Relaxed structures from a DFT study of Zn on Al's site near the interface of amorphous Al2O3 on amorphous InGa3Zn2O8

They can include metastable forms and reference structures, such as a clean host or a free molecule. Learned potentials proposed many of the starting structures, and made any amorphous part.

A periodic cell (Al103Ga60In20O316Zn41, charge -1), relaxed in HSE06:
540
Lattice="11 11 0 -11 11 0 0 0 25.3497" pbc="T T T"
Ga -2.623 3.926 0.222
O -3.135 9.358 0.223
O 7.862 9.362 0.229
Ga -2.632 14.942 0.216
O 0.282 9.899 0.27
O 0.272 20.9 0.271
In 2.53 3.894 0.4
In 2.527 14.897 0.391
O -5.371 7.188 0.738
O 5.609 7.188 0.702
Zn -3.464 11.303 0.691
Zn 7.531 11.306 0.699
Zn -7.418 11.692 0.672
Zn 3.592 11.693 0.673
Ga -1.416 9.079 0.918
Ga -5.458 16.238 0.946
Ga 5.538 16.236 0.942
Ga -1.421 20.088 0.931
Ga 3.443 7.33 0.981
Ga 3.415 18.33 0.987
O -2.045 5.48 1.146
O 3.685 5.462 1.117
O -2.065 16.497 1.149
O 3.68 16.466 1.113
O 1.515 7.713 1.18
O -5.221 14.186 1.191
O 5.773 14.18 1.192
In -0.035 17.192 1.239
O 1.497 18.719 1.181
In -0.016 6.181 1.254
O -2.012 2.849 1.599
O -2.014 13.867 1.589
O 0.337 0.986 1.734
Zn -0.06 2.878 1.657
O -7.729 10.13 1.741
O 3.283 10.133 1.744
O 0.338 11.996 1.726
O -8.039 13.311 1.683
O 2.96 13.315 1.673
Zn -0.066 13.885 1.654
Zn -9.575 9.718 1.889
Zn 1.442 9.696 1.878
O -2.02 10.54 2.133
O 8.978 10.546 2.148
O -4.718 11.355 2.183
O 6.277 11.357 2.193
O -1.128 7.796 2.32
O -1.127 18.806 2.336
O 0.744 4.473 2.361
O 0.722 15.493 2.353
Ga -4.952 13.1 2.608
Ga 6.043 13.103 2.612
O -7.082 7.821 2.742
O 3.93 7.825 2.745
O -5.018 5.505 2.778
Zn -2.699 6.409 2.763
O -5.017 16.517 2.782
Zn -2.699 17.427 2.774
O -3.753 8 3.1
O 7.237 8.011 3.093
Ga -0.714 11.387 3.124
Ga 10.283 11.399 3.144
Zn -2.294 3.661 3.286
Ga -5.393 7.289 3.279
Ga 5.607 7.292 3.317
Zn -2.317 14.692 3.264
Ga -7.161 9.891 3.451
Ga 3.849 9.891 3.454
In -3.716 10.007 3.459
In 7.282 10.014 3.475
Ga -8.175 13.035 3.471
Ga 2.822 13.031 3.456
O 0.374 9.843 3.578
O 0.375 20.857 3.605
O 0.937 6.726 3.884
Ga -0.29 8.085 3.95
O 7.28 13.448 3.933
O -6.341 13.541 3.855
O -3.704 13.451 3.914
O 4.65 13.546 3.856
Zn -6.238 15.576 3.897
Zn 4.767 15.584 3.907
O 0.946 17.744 3.904
Ga -0.287 19.1 3.967
Ga 1.274 4.808 4.101
O -8.138 11.368 4.136
O 2.864 11.369 4.135
Ga 1.255 15.834 4.084
O -0.992 1.846 4.305
O -2.318 5.238 4.298
Zn 2.79 7.145 4.28
O -0.987 12.831 4.28
O -2.312 16.25 4.305
Zn 2.804 18.147 4.294
O -5.586 9.764 4.371
O 5.414 9.769 4.391
O 1.783 2.966 4.613
O 1.758 13.967 4.577
O 3.107 5.234 4.655
O 3.096 16.219 4.665
O -2.39 10.681 4.939
O -8.047 8.93 5.007
O 2.95 8.925 5.005
O 8.617 10.675 4.956
O -5.874 7.22 5.114
O 5.14 7.23 5.142
Zn 1.592 10.349 5.107
Zn -9.395 10.36 5.143
Ga -2.698 12.527 5.195
Ga 8.299 12.52 5.206
O -0.976 8.033 5.617
Ga -5.545 13.459 5.572
Ga 5.471 13.459 5.564
O -5.094 15.255 5.609
O 5.885 15.266 5.616
O -0.964 19.042 5.643
O 0.517 4.705 5.834
O 0.523 15.705 5.827
Ga -6.384 8.851 5.943
Zn -0.296 13.909 5.864
Zn -0.344 2.939 5.979
Ga 4.6 8.851 5.962
O -4.362 12.171 6.107
O 6.632 12.158 6.111
In -3.221 4.995 6.193
In -3.195 15.983 6.21
Zn 4.8 5.848 6.38
Zn 4.785 16.885 6.404
O -2.286 2.866 6.49
O -2.243 13.858 6.484
In 2.434 14.867 6.524
In 2.39 3.849 6.605
Zn -0.263 6.352 6.576
Zn -0.244 17.353 6.592
In -1.885 9.583 6.686
In 9.113 9.58 6.718
O 0.575 10.313 6.687
O -6.97 13.448 6.747
O 4.043 13.45 6.744
O 0.607 21.319 6.739
O -6.454 10.441 6.965
O 4.526 10.442 6.985
O -3.9 9.179 7.221
O 7.092 9.181 7.234
O -1.838 5.75 7.438
O 1.328 7.084 7.447
Ga -4.69 10.819 7.364
Ga 6.294 10.818 7.374
O 0.96 13.478 7.453
O -1.807 16.732 7.46
O 1.324 18.081 7.495
O 0.902 2.539 7.565
O -4.706 6.03 7.634
O -4.689 17.022 7.622
O 3.64 5.101 7.721
O -6.772 8.047 7.745
O 3.621 16.099 7.733
O 4.22 8.056 7.774
Ga 0.858 8.77 7.768
Zn 1.499 11.601 7.782
Zn -9.593 11.687 7.824
Ga 0.868 19.776 7.815
O -2.132 11.268 8.074
O 8.871 11.263 8.091
O -0.889 8.852 8.445
Ga -6.565 12.899 8.445
Ga 4.445 12.933 8.455
In -2.958 13.216 8.467
In 8.028 13.212 8.472
O -0.882 19.869 8.493
Ga -7.14 9.784 8.636
Zn 2.888 6.717 8.658
Ga 3.861 9.789 8.668
O -4.873 12.156 8.69
O 6.12 12.161 8.698
Zn 2.883 17.727 8.707
In -4.821 7.827 8.769
In 6.181 7.818 8.773
O 2.03 9.558 8.895
O -7.862 11.707 8.859
O 3.156 11.749 8.896
Ga -5.537 15.833 8.915
Ga 5.426 15.846 8.923
O -3.911 3.994 9.025
O -8.933 9.455 8.978
O -3.857 15.001 9.019
Zn -2.22 5.106 9.198
Ga 0.37 13.752 9.223
Zn -2.204 16.139 9.23
Ga 0.369 2.788 9.495
O -1.408 3.218 9.485
O -1.355 14.218 9.522
O -5.522 9.697 9.607
O 5.48 9.695 9.624
O -6.459 14.288 9.63
O 0.272 0.857 9.736
O 1.748 4.028 9.734
O 0.259 11.884 9.703
O 4.481 14.309 9.658
Ga -1.403 10.945 9.776
Ga 9.6 10.943 9.8
O 1.611 14.964 9.843
Ga -1.5 7.888 9.875
Ga -1.495 18.923 9.939
O -6.155 6.309 9.951
O 4.92 6.293 9.958
O -3.216 7.289 9.959
O -3.207 18.308 9.966
O -0.89 6.22 10.266
Zn -9.042 11.023 10.378
Zn 1.937 11.084 10.378
O -0.914 17.248 10.358
O 2.179 6.967 10.567
Zn -4.712 11.235 10.563
Zn 6.294 11.233 10.57
O -2.779 12.008 10.559
O 8.211 11.994 10.576
O 2.149 17.92 10.674
Ga 3.141 3.367 10.812
Ga 3.08 14.358 10.837
O -1.218 9.464 10.946
O -1.206 20.482 11.009
In 0.814 5.421 11.054
In 0.755 16.428 11.183
O 2.998 9.833 11.334
O -7.982 9.803 11.382
O -8.483 12.762 11.486
O 2.443 12.773 11.55
O 0.14 3.292 11.624
In -1.858 2.577 11.681
Zn -3.165 6.299 11.734
In -1.863 13.594 11.662
Ga 4.469 6.369 11.752
Zn -3.156 17.322 11.751
Ga 4.413 17.375 11.757
Ga 2.227 8.297 11.868
Ga 2.217 19.299 11.942
O 3.622 4.672 12.029
O -0.031 14.559 11.989
O -5.654 12.017 12.075
O 5.329 12.015 12.075
O 3.546 15.673 12.053
O -2.725 4.457 12.178
O -2.795 15.457 12.152
O -4.932 6.9 12.393
O 6.093 6.93 12.416
Zn -7.332 11.204 12.547
Zn 3.692 11.151 12.562
Ga 1.079 1.651 12.752
Ga -1.142 9.078 12.787
O -0.686 12.112 12.833
Ga 1.097 12.555 12.848
O -0.704 1.115 12.86
O -2.505 7.832 12.931
Ga -1.136 20.114 12.867
O 3.511 7.473 12.958
O 0.659 8.373 12.953
O 3.501 18.458 13.012
O -2.491 18.855 12.969
O 0.635 19.329 13.016
O 0.64 5.706 13.052
O 0.607 16.652 13.297
Ga -4.803 12.865 13.42
Ga 6.196 12.856 13.42
Ga -4.264 8.216 13.542
O -9.055 11.115 13.489
O 1.987 11.08 13.548
Ga 6.755 8.251 13.56
O -2.959 13.107 13.613
O 8.033 13.123 13.63
Zn 0.007 4.063 13.702
O -5.003 14.669 13.7
O 5.991 14.666 13.651
Al 0.058 15.056 13.707
Zn 4.093 4.125 13.785
O -4.407 10.012 13.789
O 6.571 10.044 13.801
Al -3.174 15.091 13.84
Zn 4.132 15.158 13.788
Al -3.199 4.102 13.856
O 1.433 2.856 14.04
Al 0.739 7.014 14.145
O 1.301 13.868 14.082
Al 0.697 18.059 14.295
O -1.287 10.015 14.363
O 9.719 10.032 14.453
Ga -1.546 11.947 14.574
Ga 9.46 11.958 14.589
O -1.454 15.021 14.604
O -1.579 4.15 14.724
O -3.56 5.636 14.785
Al 3.743 7.481 14.804
O -3.482 16.611 14.798
Al -7.259 7.505 14.857
O 4.233 5.708 15.022
O 4.21 16.709 15.046
O -5.219 7.625 15.107
O 5.789 7.617 15.098
O -7.617 9.326 15.076
O 3.36 9.277 15.093
Al -8.984 10.505 15.114
O -5.453 12.353 15.126
O 5.525 12.367 15.126
O 2.091 6.743 15.196
O -0.637 7.236 15.197
Al 2.007 10.461 15.179
Al -4.493 10.832 15.313
Al 6.493 10.851 15.337
O 2.089 17.782 15.275
O -0.664 18.29 15.354
O 3.348 3.439 15.534
O 3.312 14.429 15.516
Al -2.156 6.388 15.647
Al -5.1 16.792 15.63
Al -5.129 5.81 15.669
Al 1.474 2.522 15.808
Al -1.021 8.937 15.79
Al -2.229 17.509 15.763
O -0.443 1.945 15.856
Al 2.576 5.12 15.895
O -2.896 11.359 15.904
O 8.083 11.389 15.923
O -0.439 12.902 15.884
Al 1.475 13.516 15.856
Al 2.566 16.127 15.894
O -8.683 11.965 16.046
Al -1.024 20.009 15.964
O 0.713 20.666 16.031
O -2.653 8.143 16.073
O 0.652 9.645 16.053
O 2.3 11.956 16.054
O 0.872 15.279 16.118
O -2.716 19.236 16.097
O 0.908 4.274 16.18
Al -6.157 13.701 16.174
Al 4.814 13.697 16.185
Al -1.149 3.58 16.42
Al -1.117 14.569 16.398
O -5.207 9.794 16.518
O 5.749 9.809 16.521
O -5.124 15.129 16.49
O 5.851 15.123 16.491
Al -4.325 8.208 16.73
Al 6.609 8.223 16.742
Al -6.887 9.379 16.709
Al 4.085 9.35 16.728
O -1.95 16.178 16.936
O -2.855 2.879 17.001
O -1.981 5.206 16.987
O 4.108 7.644 17.01
O -6.942 7.665 16.973
O -2.829 13.862 16.956
O -4.309 6.381 17.216
O -4.24 17.382 17.171
Al -3.637 4.428 17.39
Al -3.606 15.409 17.366
Al -2.927 12.2 17.474
Al 8.051 12.217 17.495
O 2.72 5.325 17.633
O -8.029 10.209 17.646
O 2.915 10.185 17.621
O 2.7 16.319 17.632
O -6.59 12.942 17.663
O 4.382 12.931 17.672
O 1.629 2.517 17.823
Al 1.151 9.605 17.802
O 1.626 13.534 17.813
Al 1.22 20.634 17.756
Al -8.226 12.037 17.913
Al 2.749 12.01 17.93
O -0.737 20.119 18.082
O -0.614 3.463 18.23
Al 1.246 4.351 18.2
Al 2.958 6.986 18.167
O 1.494 7.945 18.24
O -0.686 9.105 18.236
O -0.608 14.463 18.226
Al 1.253 15.347 18.242
Al 2.94 17.995 18.151
O 1.479 18.972 18.234
O -4.359 11.616 18.331
O 6.622 11.612 18.338
O 6.916 8.538 18.469
O -4.039 8.553 18.456
O -1.543 11.811 18.502
O 9.463 11.821 18.483
Al 0.03 1.813 18.567
O 0.195 5.743 18.586
O -10.025 11.188 18.608
O 0.982 11.209 18.614
Al 0.017 12.808 18.571
O 0.203 16.744 18.577
Al -3.662 6.844 18.944
Al -3.662 17.839 18.928
Al -0.162 18.444 18.947
Al -1.447 5.069 18.973
Al -0.165 7.439 18.988
Al -1.443 16.066 18.956
O -3.425 4.785 19.111
O -1.926 6.863 19.145
O -3.401 15.786 19.083
O -1.918 17.873 19.08
Al 5.22 12.542 19.219
Al -5.763 12.555 19.21
Al 9.565 10.254 19.334
Al -4.517 10.07 19.379
Al 6.468 10.063 19.399
Al -1.447 10.252 19.386
O -6.162 9.358 19.666
O 4.808 9.361 19.65
O -7.494 11.934 19.666
O 3.493 11.911 19.674
O 3.566 6.817 19.795
O 3.552 17.825 19.777
O 1.95 4.265 20.033
O 1.955 15.262 20.036
O 6.059 6.445 20.096
O -4.948 6.459 20.111
O -4.939 13.916 20.128
O 6.033 13.915 20.136
O -2.951 10.072 20.247
O 8.068 10.078 20.214
O 0.563 1.88 20.282
O 0.56 12.896 20.282
Al -9.919 11.136 20.485
Al 1.068 11.151 20.502
Al -4.766 15.704 20.521
Al 6.231 15.71 20.523
Al 5 7.837 20.636
O -8.79 9.739 20.602
O 2.173 9.734 20.602
O -5.179 11.474 20.625
O 5.825 11.466 20.632
O -1.126 4.693 20.695
O 0.284 7.481 20.703
Al -5.999 7.841 20.656
Al 3.849 10.447 20.686
Al -7.119 10.478 20.673
O -1.133 15.714 20.681
O 0.278 18.501 20.667
Al 3.022 5.484 20.791
O -0.486 10.354 20.822
Al 3.019 16.498 20.786
O -0.465 21.309 20.775
Al 1.406 3.055 21.212
Al 1.401 14.061 21.225
O 4.453 4.594 21.375
O 4.448 15.615 21.384
Al 0.152 5.808 21.542
Al 1.819 8.139 21.541
Al -4.337 12.83 21.477
Al 6.658 12.83 21.476
Al 0.134 16.834 21.523
Al 1.823 19.144 21.529
O 6.345 8.607 21.593
O -4.669 8.585 21.654
O 1.915 6.247 21.93
O -7.319 8.192 21.897
O 3.686 8.234 21.886
Al -3.303 9.564 21.907
Al 7.706 9.582 21.88
O 1.891 17.25 21.91
O -3.736 4.881 22.039
O -2.663 13.348 21.981
O 8.331 13.351 21.975
O -3.729 15.88 22.031
Al -2.053 4.215 22.147
Al -2.043 15.22 22.145
O -8.228 13.441 22.235
O 2.771 13.459 22.243
O -9.899 11.373 22.284
O 1.107 11.39 22.299
O 0.537 3.995 22.396
O 0.507 14.996 22.389
O -6.99 10.934 22.482
O 4.005 10.943 22.481
Al -0.282 10.174 22.615
Al -6.786 14.384 22.645
Al 4.218 14.396 22.647
Al -0.284 21.167 22.59
O -1.813 9.052 22.736
O -1.815 20.061 22.719
O -1.112 6.023 22.785
O -5.292 13.457 22.84
O 5.707 13.459 22.842
O -1.121 17.045 22.768
O -3.803 11.093 22.864
O 7.202 11.099 22.854
O 0.903 8.818 23.046
Al -8.431 11.822 23.034
Al 2.576 11.839 23.043
O 0.896 19.809 23.037
Al -4.346 5.772 23.449
O 5.087 6.409 23.412
Al -4.348 16.775 23.436
O -5.915 6.398 23.47
Al -6.705 7.918 23.493
Al 4.294 7.926 23.479
Al -5.535 10.805 23.523
Al 5.469 10.814 23.51
Al -2.481 12.353 23.462
Al 8.525 12.363 23.46
Al -1.669 18.48 23.545
Al -1.662 7.466 23.551
O -1.673 3.763 23.936
O -0.975 11.481 23.883
O 10.027 11.48 23.869
O -1.676 14.79 23.939
O -3.335 7.107 24.04
O -3.341 18.116 24.028
Al 0.092 3.978 24.059
O 5.465 9.155 24.137
Al 0.089 14.983 24.059
O -5.545 9.151 24.165
O -6.896 14.482 24.406
O 4.107 14.485 24.408
O 2.967 8.027 24.637
O 2.957 19.027 24.642
O -8.848 11.567 24.691
O 2.159 11.576 24.699
O -4.298 4.583 24.832
Al 1.13 8.385 24.783
Al -5.237 13.592 24.759
Al 5.766 13.594 24.761
O -4.306 15.594 24.825
Al 1.122 19.392 24.781
O -5.831 11.866 24.899
O 5.176 11.865 24.896
O -3.419 12.912 24.863
O 7.583 12.91 24.866
O 0.969 5.151 25.023
O -0.654 7.702 24.995
O 0.966 16.159 25.016
O -0.667 18.71 24.994
O 0.56 2.601 25.065
Al -4.346 8.187 25.061
Al 6.653 8.195 25.051
O 0.563 13.607 25.061
Al 0.438 0.758 25.21
Al 0.444 11.761 25.214
